Simulation summary

Within r2SCAN, Ge substituting for Sn in L12 Ni3Sn [Pm-3m] (1 in 8) is found to have a substitution energy of -0.28 eV.
Substitutional Se on the Cl site in KClF6 [R-3] (1 in 4) was studied in LDA (remark: doubtful: it includes the strain energy of another functional's geometry), where its substitution energy equals -3.94 eV.
Within SevenNet-l3i5+D3(BJ) (machine-learned potential), Al substituting for In in β-InSe [P63/mmc] (1 in 16) is found to have a substitution energy of -0.30 eV.
Within HSE06, substitutional Bi on the Ge site (5-fold site) in ZrNi2Ge3 [I4/mmm] (1 in 12) is found to have a substitution energy of 1.71 eV.
Within HSE06, S substituting for F (site 3 of 4) in TlInTiF6 [Cm] (1 in 24) is found to have a substitution energy of 4.11 eV.
Within PET-OMat-S (machine-learned potential), As substituting for N (site 6 of 7) in In4Ga3N7 [Cm] (1 in 21) is found to have a substitution energy of 1.78 eV.
Substitutional In on the Ga site (next to 3 As and 1 P) in Ga8PAs7 [I-42m] (1 in 16) was studied in PET-OMAD-S (machine-learned potential), where its substitution energy equals 0.39 eV.
Substitutional Se on the S site (next to 2 Mg and 2 Zn) in MgZn3S4 [Pmm2] (1 in 16) was studied in PBEsol, where its substitution energy equals 0.46 eV.
Within optB86b-vdW, Ga substituting for Ag (site 1 of 2) in Ag3PS4 [Pmn21] (1 in 12) (remark: doubtful: it includes the strain energy of another functional's geometry) is found to have a substitution energy of 0.08 eV.
Within r2SCAN, substitutional Bi on the Cd site in NaTlCdTe2 [C2/m] (1 in 6) is found to have a substitution energy of 1.76 eV.
Substitutional Pb on the Ta site in Ta2Nb3Ru5 [P2/m] (1 in 6) was studied in MACE-MPA-0 (machine-learned potential), where its substitution energy equals 2.04 eV.
Substitutional Au on the Cu site in AgCuF6 [R-3] (1 in 4) was studied in PBEsol (remark: doubtful: two programs disagree under PBEsol), where its substitution energy equals 0.84 eV.
Bi substituting for Ag in PtAg3 [Pm-3m] (1 in 24) was studied in optB88-vdW (remark: doubtful: it includes the strain energy of another functional's geometry), where its substitution energy equals 0.08 eV.
Within SCAN+rVV10, substitutional Br on the Se site (site 3 of 3) in Sc6BSe5 [C2/m] (1 in 15) (remark: doubtful: it includes the strain energy of another functional's geometry) is found to have a substitution energy of 1.09 eV.
Substitutional Ag on the Ni site in Pt2NiZn [P4/mmm] (1 in 8) was studied in r2SCAN (remark: doubtful: the cells may be in different spin or electronic states, so their differences needn't come from the stated change), where its substitution energy equals -0.26 eV.
Within GAM, substitutional Si on the C site (next to 3 Hf and 3 Zr) in Hf3ZrC2N2 [R3m] (1 in 8) is found to have a substitution energy of 2.49 eV.
Substitutional La on the K site in KNbO3 [Pm] (1 in 6) was studied in PBEsol (remark: doubtful), where its substitution energy equals -3.41 eV.
Within r²SCAN+SOC, Pb substituting for Ti (site 1 of 4) in Ti4VC2N3 [R3m] (1 in 16) is found to have a substitution energy of 9.76 eV.
Within rev-vdW-DF2, substitutional Ag on the Cu site (site 1 of 3) in Ca4Cu3Al [Pmm2] (1 in 12) (remark: doubtful: it includes the strain energy of another functional's geometry) is found to have a substitution energy of -0.26 eV.
Within HSE06, In substituting for Pd in CaPdSi [P21/c] (1 in 8) is found to have a substitution energy of 1.92 eV.
Within r2SCAN, Ge substituting for In in TiAl3-type Pd3In [I4/mmm] (1 in 8) is found to have a substitution energy of 0.66 eV.
Substitutional Mg on the Na site in K3NaCu2As2 [Pm] (1 in 4) was studied in PBEsol (remark: doubtful), where its substitution energy equals 0.74 eV.
Substitutional W on the Ti site (site 2 of 3) in Ti3TaGa2N2 [P3m1] (1 in 12) was studied in r2SCAN, where its substitution energy equals 2.40 eV.
Cu substituting for Mn in MnFe3Co3Pt [P4mm] (1 in 4) was studied in PBEsol (remark: not the ground state), where its substitution energy equals 0.12 eV.